Calculated properties

When a two-dimensional crystal of ScBiSe2Te (parallel bilayer, Te-on-Se stacking) is calculated with PET-OMAD-S+D3(BJ) (machine-learned potential), the bilayer E_bind per unit area is 0.451 J/m2.

We ran PBE+D3(BJ) on a two-dimensional crystal of InS (indium monosulfide) (2L, θ = 180°, S atop S) and found that its bilayer E_bind per unit area is 0.180 J/m2.